Computed values

amorphous InGaZnO4 of low density (5.53 g/cm³), O atom (bonded to 5 Zn at 2.00 to 2.31 Å), defect-free, quenched sample 4 by HSE06 on r2SCAN geometries (remark: such values missed their lab check; a learned potential made the glass) -> quadrupole coupling C_Q of ¹⁷O 2.87 MHz
cyclic CCCH2CHCCCH2CH adsorbed on the Ir(111) surface by RPBE//rev-vdW-DF2 (remark: the same calculation in rev-vdW-DF2 missed its lab check) -> formation energy (against CH4(g) and H2(g)) 10.52 eV
*SiH3SiHSiH3 → *SiH3SiH + *SiH3 on the Si-terminated (112) facet of tetragonal-phase WSi2 by optB88-vdW//rev-vdW-DF2 (remark: the same calculation in rev-vdW-DF2 missed its lab check; no saddle, as the path falls straight to the products) -> energy of the proposed path's top above the adsorbed reactant 0.53 eV
a free-standing (-111) film of 5 cation layers cut from monoclinic (P21/c) Hf0.5Zr0.5O2, Hf and Zr in alternate planes, with 2 × (O replaced by NH) on each face per 44 Å² cell by r2SCAN on r2SCAN+rVV10 geometries (remark: not checked against measurements) -> surface energy (mean of both faces, relative to the crystal and free NH3 and H2O at 0 K) 1.94 J/m2, energy relative to the bulk monoclinic (P21/c) phase and free NH3 and H2O at 0 K 531.5 meV per cation, energy change from the bare film (per O replaced by NH, taking up NH3 and giving off H2O, negative if favorable) 1.016 eV
a free-standing (0001) film of 3 cation layers cut from wurtzite (P63mc) AlN, 2×2 cell, with 1 × (N³⁻ added on the positive face and N³⁻ taken off on the negative face) per 33 Å² cell by r2SCAN+rVV10 (remark: not checked against measurements) -> surface stress along the cell's 6.20 Å edge (positive if tensile) -0.72 N/m, surface stress perpendicular to the cell's 6.20 Å edge (positive if tensile) -0.72 N/m, magnitude of the shear surface stress along the cell's 6.20 Å edge 0.00 N/m
gaseous Hf(NMe2)2(OiPr)⁻, singlet, anion of: bis(dimethylamido)(isopropoxo)hafnium by ωB97X-D3(BJ) -> zero-point energy 7.049 eV
the reaction CH3C(C)C(CH3)CHO* + O* → CH3C(C)C(CH3)CO* + OH* on Ru(10-15) by RPBE//rev-vdW-DF2 -> activation barrier from the separately adsorbed reactants 2.11 eV
gas-phase reaction Al(CH3CH(CH3)O)(C2H5)2 → Al(C2H5)2 + CH3CH(CH3)O by PBE0-D3(BJ) (remark: not checked against measurements) -> reaction enthalpy at 298 K 461.5 kJ/mol, reaction entropy at 298 K and 1 bar 185 J/(mol K)
hcp cobalt [P6_3/mmc, no. 194], substitutional molybdenum atom (Mo_Co) by RPBE -> local moment on the solute -0.6 μB, change in the total moment from the defect -4.8 μB
NiSi2, (221) surface, fluorite structure, unreconstructed, terrace ending in a whole Si-Ni-Si layer, vicinal to (111), second lowest-energy edge termination in PBEsol at midway chemical potentials, whose least coordinated atom is Ni with 4 neighbours, with 1 fewer Si atom per period than the crystal and its terraces would have by RPBE on rescaled PBEsol geometries (remark: not checked against measurements) -> surface energy (chemical potentials midway between the pure elements' limits) 1.05 J/m2
Al(C2H5)3Br(ads) → Al(C2H5)3(ads) + Br(ads) on Al-terminated γ-TiAl(110) by harmonic transition-state theory on optB88-vdW//rev-vdW-DF2 (remark: the same calculation in rev-vdW-DF2 missed its lab check on barriers) -> log10 of the forward rate constant in s⁻¹ (200 °C) 8.5, log10 of the forward rate constant in s⁻¹ (300 °C) 9.3, log10 of the forward rate constant in s⁻¹ (400 °C) 9.9, log10 of the backward rate constant in s⁻¹ (300 °C, per site at unit coverages) 10.4
CH3 adsorbed on Al-terminated RuAl(100) precovered with 16.7 O per nm², 1.07 nm² cell by rev-vdW-DF2 (remark: this method missed its lab check on clean surfaces; the surface itself rearranges; the layer rearranges into a lower form than its reference; an adsorbed state may be short-lived; the layer has a lower arrangement that the search missed) -> adsorption energy (negative if bound) -0.67 eV, change in adsorption energy from the clean surface (positive if weaker) 1.69 eV
bare W(110), Mo(CO)6 adsorbed on a full inhibitor layer of butyl(dimethylamino)dimethylsilane (bound by SiMe2(nBu)(NMe2) → SiC8H20N* + ½ H2; 2.0 per nm²), less one molecule per cell,, 1.48 nm² cell by optB88-vdW//r2SCAN+rVV10 (remark: not checked against measurements; its electronic state is in doubt) -> molecular adsorption energy (negative if bound) -0.75 eV
amorphous Co35Al65, melt-quenched, atoms at rest by LDA + Kubo-Greenwood on PBEsol geometries (remark: the same calculation in r2SCAN missed its lab check on glasses; a learned potential made the glass) -> residual resistivity 195 μΩ cm
amorphous TiO2 with 4.1 OH per nm², reaction O-[C3H9Si]* + Ru(EtCp)2 → O-Ru(EtCp)* + [C3H9Si]EtCp (Ru(EtCp)2 = bis(ethylcyclopentadienyl)ruthenium) at a full inhibitor layer of (dimethylamino)trimethylsilane (bound by SiMe3(NMe2) + H* → SiC3H9* + C2H7N; 3.4 per nm²), 1.46 nm² cell, gas at 10 Pa by transition-state theory on optB88-vdW//r2SCAN+rVV10 (remark: not checked against measurements; a higher saddle may lie on the way; one patch of a glass that a learned potential made; with estimated vibrations) -> log10 of the net rate per site in s⁻¹, ignoring competing reactions (150 °C) -38.2, log10 of the net rate per site in s⁻¹, ignoring competing reactions (250 °C) -31.2, log10 of the net rate per site in s⁻¹, ignoring competing reactions (350 °C) -26.5
Hf0.5Zr0.5O2 (Pca2₁) doped with Si at 3.12% of the cation sublattice, σ = 0, one Zr16Hf15SiO64 SQS supercell, coherent polarization reversal with polar/spacer layer exchange by r2SCAN+rVV10 -> mean travel of the anions relative to the cations 0.536 Å, effective charge of an anion over its travel -1.95 e